1. Zr₂TiTaSi₈ (space group P2, monoclinic): DFT-PBEsol theoretical band gap 0.00 eV
2. V₃W₄N₇ (space group P3m1, trigonal): DFT (r2SCAN) volume 9.5 Å³ per atom
3. NaWOH₃ (space group P1̄, triclinic): DFT (r2SCAN) density of states within about 0.4 eV of the Fermi level 0.258 states/eV per atom
4. Ba2ZrTiO6 (space group Pmm2): DFT-PBE energy relative to the P4/mmm structure 0.00 meV/atom